Simulation summary

## amorphous Si₃N₄ with areal densities of 4.3 × 10¹⁴ NH₂/cm² and 4.3 × 10¹⁴ NH/cm², In atom (in C2H6In; bonded to 2 C, and to 2 N of the surface) of reacted InMe3 (split into C2H6In (on N) and CH3 (on Si)), coverage 0.86 × 10¹⁴ cm⁻²
HSE06 ΔSCF on r2SCAN+rVV10 geometries results
remark: not checked against measurements; one small patch, and a learned potential made the glass; the surface is metastable, as it has a lower form; other products may be lower
core-level In 3d5/2 binding-energy shift (relative to In bonded to 3 C in gaseous InMe3): -1.42 eV

## monoclinic arsenic(III) selenide, point defect Cl_Se, Wyckoff position 4e, coordinated by 2 As at 2.41 Å on average
HSE06 results
remark: this method missed its lab check on levels
zero phonon line (hole capture at charge 0): 1.08 eV
relaxation energy (hole capture at charge 0): 0.53 eV
mean phonon energy (hole capture at charge 0): 12 meV
lower bound on the Huang Rhys factor (hole capture at charge 0): 43.1
classical barrier to nonradiative capture (hole capture at charge 0): 0.14 eV
emission peak if radiative (hole capture at charge 0): 0.55 eV

## S on Hf's site in free-standing monolayer 1T-HfS2
r2SCAN+rVV10 + SOC results
remark: one charge is never the lowest in HSE06 (negative U); such values missed their lab check
transition level above valence band (0/-1): 1.46 eV
transition level below conduction band (0/-1): 0.11 eV
transition level relative to the vacuum level (0/-1): -5.18 eV
transition level above valence band (-1/-2): 1.54 eV
transition level below conduction band (-1/-2): 0.02 eV
transition level relative to the vacuum level (-1/-2): -5.10 eV

## breakup of the free negative ion SiH₂(NH₂)⁻ into SiH(NH₂)⁻ and H fragments
ωB97M-V//ωB97X-D3(BJ) results
remark: not checked against measurements
dissociation energy at 0 K: 3.24 eV

## amorphous InGaZnO₄ surface with 6.9 OH groups per nm², band of the torsion of OH bonded to Ga (mixed with the bend of OH bonded to two Zn; 2 modes per cell), slab model with a cell area of 1.2 nm²
r2SCAN+rVV10 results
remark: one small patch, and a learned potential made the glass
share of the named motion in the band: 47 %

## hydrogenated amorphous silicon carbon nitride (SiCN:H) with 39 at.% H (model composition Si₃₆N₂₂C₂₈H₅₄), reaction Si-CH3 + NH3 → Si-NH2 + CH4 of one molecule with one Si-CH3 bond, single typical site: bond length 1.87 Å, Si under attack with 1 N and 3 C neighbors, departing C with 3 H and 1 Si neighbors and angles to the bond of 105°, 113° and 116°
r2SCAN+rVV10 results
remark: not checked against measurements; the glass is a bond-switching model
energy of the molecule beside the bond before it reacts (relative to the free gas and the empty glass): 1.37 eV

## NiAl (Pm-3m), Pd on Ni's site
r2SCAN + defect scattering theory results
remark: not checked against measurements; may not be converged with the cell's size
residual resistivity in the dilute limit: 0.283 μΩ cm per at.%

## amorphous In-Zn-O with In:Zn = 1:3, O atom (bonded to 1 In and 3 Zn; 3.86 Å from the defect) at interstitial H (charge +1; as a hydroxyl; nearest metals Zn at 2.5 Å, Zn at 2.5 Å, Zn at 2.5 Å, Zn at 2.6 Å and Zn at 2.7 Å)
r2SCAN results
remark: not checked against measurements; a learned potential made the glass; without the cell's charged background, about 0.2 eV higher per unit of positive charge; with the core hole its sign may differ
initial-state O 1s binding-energy shift (relative to its element's mean in the defect-free film): -0.16 eV
initial-state O 1s binding-energy shift (relative to the same atom without the defect): -0.01 eV

## polar orthorhombic ZrO₂ (space group Pca2_1) with compensating V_O on 3.12% of O sites and Y on 12.5% of cation sites, the dopants filling adjacent cation planes normal to the b axis in turn, stress-free Zr₂₈Y₄O₆₂ cell, monodomain, 1 = long axis, 3 = polarization direction with fluorite as the nonpolar reference
HSE06 results
remark: not checked against measurements; the polar phase is strongly distorted
piezoelectric constant d31: -1.3 pm/V
piezoelectric constant d32: -2.2 pm/V
piezoelectric constant d15: -0.3 pm/V
piezoelectric constant d24: 11.0 pm/V

## gas-phase dissociative electron attachment e⁻ + BCl2(OEt) → BCl2 + OEt⁻
ωB97M-V//ωB97X-D3(BJ) results
remark: not checked against measurements
thermochemical threshold energy at 0 K: 4.30 eV

## pristine W(110), surface W atom (bonded to 10 W, and to Cl and Mo of the adsorbate; 0.1 Å above the adsorbate-free surface's top heavy atom; one of 2 alike) beside reacted MoCl5 (split into Cl2Mo (on W) and 3 × Cl (on W)), coverage 0.88 × 10¹⁴ cm⁻²
r2SCAN ΔSCF on r2SCAN+rVV10 geometries results
remark: its lab check passed, but had no case like this; other products may be lower
core-level W 4f7/2 binding energy (from the Fermi level, calibrated to one measured line): 31.38 eV
core-level W 4f7/2 binding-energy shift (relative to the substrate's own line): -0.01 eV
initial-state part of the W 4f7/2 shift (relative to the substrate's own line): 0.14 eV
final-state (screening) part of the W 4f7/2 shift (relative to the substrate's own line): -0.15 eV

## gas-phase reaction HfCp2Cl2 + HOSiH2OSiH2OH → Hf(OSiH2OSiH2OH)CpCl2 + CpH, path: direct proton transfer from the second OH; second reactant: a molecular model of a pair of neighbouring silanols; surface modeled: silica
PW6B95-D3(BJ)//ωB97X-D3(BJ) results
remark: not checked against measurements; part of the path wasn't followed, so the barrier may be higher; a far lower saddle may exist
transition-state enthalpy at 298 K (relative to the separated reactants, singlet path, step 2 of 2): 19.0 kJ/mol

## OH-terminated amorphous HfO₂ (6.7 OH nm⁻²), MoO2Cl2 adsorbed, 1.19 nm² periodic slab model
transition-state theory on rev-vdW-DF2//r2SCAN+rVV10 results
remark: not checked against measurements; one patch of a glass that a learned potential made
Arrhenius activation energy of molecular desorption (250 °C): 1.40 eV
log10 of the rate constant of molecular desorption in s⁻¹ (150 °C): 1.6
log10 of the rate constant of molecular desorption in s⁻¹ (250 °C): 4.8
log10 of the rate constant of molecular desorption in s⁻¹ (350 °C): 7.0
log10 of the rate constant of molecular desorption in s⁻¹ (450 °C): 8.5

## interstitial H in amorphous In-Ga-Zn-O with an In:Ga:Zn atomic ratio of 2:2:1, n = 32 electron-trap sites, EF = E_CBM
HISS results
remark: a learned potential made the glass
share of sites whose stable charge is +1: 91 %
share of sites whose stable charge is -1: 9 %

## sapphire (aluminium oxide), point defect Gd_Al, uncharged defects at 1E20/cm3, 300 K, relaxation-time approx.
PBEsol (partly with r2SCAN force constants) + T-matrix and Boltzmann transport results
remark: the same calculation in r2SCAN missed its lab check; may not be converged in the phonon mesh
phonon frequency (below which 50% of the heat is carried): 5.3 THz
phonon mean free path (below which 50% of the heat is carried): 26 nm

## bare Ru(0001) surface, HfCl4 adsorbed on a full inhibitor layer of trimethylamine (bound by NMe3 → C3H8N* + ½ H2; 3.2 per nm²), 1.57 nm² periodic slab model
rev-vdW-DF2//r2SCAN+rVV10 results
remark: not checked against measurements; it binds more strongly between the inhibitors
molecular adsorption energy (negative if bound): -0.38 eV

## Sr-doped polar orthorhombic HfO₂ (Pca2₁) with Sr on 3.12% of cation sites and charge-compensating vacancies on 1.56% of O sites, (111)-oriented film at +1% biaxial strain, single Hf₃₁SrO₆₃ special quasirandom structure, lowest unconstrained polarization-switching path found for 32 formula units
LDA results
remark: not checked against measurements
switching barrier: 41.6 meV per formula unit

## 4H-polytype SiC(0001) covered by H, reaction H* + H* → H2(g) (recombinative desorption) at two neighbouring top atoms (Si-H and Si-H), 0.98 nm² simulation cell
RPBE//r2SCAN+rVV10 results
remark: r2SCAN+rVV10 missed its lab check on barriers; a spin crossing wasn't calculated; a structure isn't fully relaxed; its electronic state is in doubt
reverse barrier (from the adsorbed products): 0.09 eV

## zinc-blende GaAs (F-43m), Cr on Ga's site
HSE06 results
remark: spin-orbit coupling matters here, and is left out; less sure for a partly filled d or f shell; this method missed its lab check
transition level above valence band (0/-1): 0.63 eV
transition level below conduction band (0/-1): 0.72 eV
expt.: GaAs (F-43m): defect level above the valence band = 0.7 eV (for Cr, 300 K, acceptor), defect level below the conduction band = 0.63 eV (for Cr, acceptor)

## C on O's site with added H near the interface of amorphous SiO₂ on amorphous InGaZnO₄ (model 2), a-SiO₂ side of interface 1, d = 1.7 Å
HSE06 results
remark: one site in one model; the passivant doesn't stay bonded at the defect; this method missed its lab check
isotropic Si-29 hyperfine coupling of the atom with the most spin (charge state +4): -662.7 MHz

## e + Ru(PF₃)₄ → PF₃ + Ru(PF₃)₃+ + 2e (dissociative ionization, gas phase)
PBE0-D3(BJ)//ωB97X-D3(BJ) results
remark: not checked against measurements
thermochemical threshold energy at 0 K: 9.23 eV

## a free-standing (100) film of 6 cation layers cut from non-polar orthorhombic (Pbcn) ZrO2, indexed on a 5.0 × 5.6 × 5.2 Å cell, with 2 H2O taken up on each face per 29 Å² cell
r2SCAN+rVV10 results
remark: not checked against measurements; the Pbcn crystal isn't quite a minimum
polar displacement of the cations relative to the anions in the film's middle (in-plane magnitude): 0.091 Å
polar displacement of the cations relative to the anions in the film's middle (out-of-plane magnitude): 0.000 Å

## Cu (Fm-3m), Co on Cu's site
RPBE results
local magnetic moment of the Co defect atom along the cell's: 1.54 μB

## amorphous In-Ga-O with In:Ga = 1:1, In atom (with a share of the trapped electrons; neighbours O at 2.10, 2.15, 2.19 and 2.30 Å; nearest metal In at 2.91 Å; 2.0 Å from the defect) at an O vacancy holding one H (charge -1; as H on metal; the missing O was bonded to 3 In and 1 Ga; nearest metals In at 2.0 Å, Ga at 2.1 Å, In at 2.2 Å, In at 2.4 Å and Ga at 3.2 Å)
LAK ΔSCF on r2SCAN geometries results
remark: not checked against measurements; a learned potential made the glass; it may ionize in a larger cell; metals trap two of the electrons, and in HSE06 such forms are almost never as stable as charge +1; without the cell's charged background, about 0.2 eV higher per unit of positive charge
core-level In 3d binding-energy shift (relative to its element's mean in the defect-free film): -1.06 eV